First-principles data

Crystal  Symmetry  Case  Theory  Remark  Result
Rh₅Ge₂Si(100) surface  Pbam  film thickness 5.4 Å  DFT (PBEsol)  -  density of states within about 0.2 eV of the Fermi level 0.903 states/eV per atom
YNi3Si2  P63/mmc  -  HSE06 hybrid DFT  -  density of states within about 0.4 eV of the Fermi level 0.400 states/eV per atom
RhPd3  I4/mmm  (100) surface, 7.7 Å film  r2SCAN meta-GGA  doubtful  work function 5.04 eV
Fe₂CoCuN  P4/mmm  -  r2SCAN meta-GGA  -  density of states within about 0.4 eV of the Fermi level 0.743 states/eV per atom; spin polarisation near the Fermi level -66.70 %; largest spin moment on one atom 2.586 μB
Ti₃Ru₂Au  P4/mmm  -  vdW-DF2  -  density of states within about 0.2 eV of the Fermi level 0.879 states/eV per atom
TbNi2P2  I4/mmm  (100) surface, 3.8 Å film  HSE06 hybrid DFT  -  work function 3.84 eV
Cs₂TlRuF₆(110) surface  Fm3̄m  film thickness 13.0 Å  mBEEF  -  ionization potential 4.28 eV
Pd₇CuP₂(100) surface  I4/mmm  film thickness 5.8 Å  DFT-LDA  doubtful: it includes the strain energy of another functional's geometry  surface energy 1.70 J/m2
Mg₆RhIn₂  P31m  -  r2SCAN meta-GGA  -  lattice constant a 8.120 Å; lattice constant c 3.262 Å
YIrZn₄  F4̄3m  neutral antisite Zn on the Ir sublattice, 24-atom simulation cell  r2SCAN meta-GGA  -  mean outward shift of the defect site's first shell of neighbours 0.014 Å; largest shift of a host atom 0.025 Å
ordered TiIn₀.₅Al₀.₅  P4/mmm  -  HISS  -  theoretical band gap 0.00 eV
TaMnCoAl  F4̄3m  -  MACE-MPA-0 (machine-learned potential)  -  volume 13.1 Å³/atom
BaSr2RhO5  Immm  -  r2SCAN meta-GGA  -  magnetic moment 0.11 μB/atom
Ca2Al7Ga  C222  -  PET-MAD-S 1.6 (machine-learned potential)  -  formation energy -0.23 eV/atom
Mg4PtSi2  R-3m  (11-20) surface, 6.6 Å film  HSE06 hybrid DFT  -  theoretical band gap 0.00 eV
α-cristobalite GeO2  P41212  P substituting for O, 1 in 16  r2SCAN meta-GGA  -  substitution energy 4.42 eV